compound & case & method & remark & isotropic hf interaction constant a of ⁶⁹Ga [MHz] & dipolar hyperfine coupling T(⁶⁹Ga) (A∥ = A$_{iso}$ + 2T) [MHz] \\
\hline
α-gallium nitride & silicon atom occupying a nitrogen lattice site (SiN), charge 0, spin 1/2, about C1 symmetry, nucleus: Ga with 3 N at 1.93 to 1.96 Å and 1 Si at 2.23 Å, 2.23 Å from the atom with the most spin & DD-PBE0 on HSE06 geometries & the isotropic part lacks core polarization & 31.0 & 15.6 \\